Computed values

We ran HSE06 defect energies in mass action on 4H-SiC with aluminum doping of 10^17.5 cm⁻³ for a growth temperature of 1450 °C and an anion share of 1 and found that its log10 of the free hole concentration p in cm⁻³ is 16.71, its decimal logarithm of the solubility in atoms per cubic centimetre is 19.17 and its supersaturation of the dopant is -1.10 eV.